First-principles data

P4/mmm TiAlN2(001) [rock salt (100)] on P43212 Cu2S(101) | r2SCAN+rVV10 | shortest nearest-neighbour distance across the interface: 2.30 Å | interface dipole potential step ΔV: -2.07 eV
Zn(0001)/TlBiTe2(0001) interface | r2SCAN+rVV10 | shortest nearest-neighbour distance across the interface: 2.83 Å | interface dipole potential step ΔV: 0.42 eV
Fe(110)/GaP(110) interface | r2SCAN+rVV10 | shortest nearest-neighbour distance across the interface: 2.27 Å | interface dipole potential step ΔV: 0.67 eV
ThGe(100)/GaP(100) interface | r2SCAN+rVV10 | shortest nearest-neighbour distance across the interface: 2.37 Å | interface dipole potential step ΔV: -0.41 eV
Be(0001)/InSe(0001) [P-6m2] interface | r2SCAN+rVV10 | shortest nearest-neighbour distance across the interface: 3.25 Å | interface dipole potential step ΔV: 0.17 eV
C2/m CuAl(001) on P43212 Cu2S(101) | r2SCAN+rVV10 | shortest nearest-neighbour distance across the interface: 2.29 Å | interface dipole potential step ΔV: -0.34 eV
PtSb(10-10)/WSe2(0001) interface | r2SCAN+rVV10 | shortest nearest-neighbour distance across the interface: 3.43 Å | interface dipole potential step ΔV: 0.13 eV
P21/c MoO2(10-1) on P63mc AlN(11-20) | r2SCAN+rVV10 | shortest nearest-neighbour distance across the interface: 1.75 Å | interface dipole potential step ΔV: 1.60 eV
NiSi(111)/SrZnO2(100) interface | r2SCAN+rVV10 | shortest nearest-neighbour distance across the interface: 1.59 Å | interface dipole potential step ΔV: 0.95 eV
TaB(001)/BaB2Se6(001) interface | r2SCAN+rVV10 | shortest nearest-neighbour distance across the interface: 2.01 Å | interface dipole potential step ΔV: -0.69 eV
R3m NiS(11-20) on F-43m ZnTe(110) | r2SCAN+rVV10 | shortest nearest-neighbour distance across the interface: 2.37 Å | interface dipole potential step ΔV: 0.56 eV
TiRu(110)/KDyS2(10-14) interface | r2SCAN+rVV10 | shortest nearest-neighbour distance across the interface: 2.51 Å | interface dipole potential step ΔV: 1.93 eV
ZrIr3(110)/Cu2GeSe3(010) interface | r2SCAN+rVV10 | shortest nearest-neighbour distance across the interface: 2.36 Å | interface dipole potential step ΔV: -0.09 eV
Zr(10-11)/TiO2(110) [P42/mnm] interface | r2SCAN+rVV10 | shortest nearest-neighbour distance across the interface: 2.14 Å | interface dipole potential step ΔV: -1.22 eV
LaPt2(100)/AlInAs2(100) [zincblende (110)] interface | r2SCAN+rVV10 | shortest nearest-neighbour distance across the interface: 2.45 Å | interface dipole potential step ΔV: -2.18 eV
Cr5B3(001)/cubic ZnS(100) interface | r2SCAN+rVV10 | shortest nearest-neighbour distance across the interface: 2.21 Å | interface dipole potential step ΔV: -1.28 eV
CrB4(001)/BP(110) interface | r2SCAN+rVV10 | shortest nearest-neighbour distance across the interface: 1.76 Å | interface dipole potential step ΔV: -0.76 eV
cubic C(111)/hexagonal ZnS(0001)A [4H polytype] interface | r2SCAN+rVV10 | shortest nearest-neighbour distance across the interface: 1.90 Å
Ir2P(110)/Ag2GeO3(001) interface | r2SCAN+rVV10 | shortest nearest-neighbour distance across the interface: 2.04 Å | interface dipole potential step ΔV: -0.95 eV
Mo(110)/Gd2O3(110) interface | r2SCAN+rVV10 | shortest nearest-neighbour distance across the interface: 2.01 Å | interface dipole potential step ΔV: 2.81 eV
Sn(110)/Zn2V2O7(111) interface | r2SCAN+rVV10 | shortest nearest-neighbour distance across the interface: 2.09 Å | interface dipole potential step ΔV: -1.29 eV
Zr(0001)/BeTe(110) interface | r2SCAN+rVV10 | shortest nearest-neighbour distance across the interface: 2.55 Å | interface dipole potential step ΔV: 0.40 eV
P-3m1 Ta2C(0001) on C2/m Ni3Sn4(100) | r2SCAN+rVV10 | shortest nearest-neighbour distance across the interface: 2.41 Å
P-3m1 NiTe2(0001) on Pmn21 Cu2CdSiSe4(010) | r2SCAN+rVV10 | shortest nearest-neighbour distance across the interface: 2.60 Å | interface dipole potential step ΔV: -0.06 eV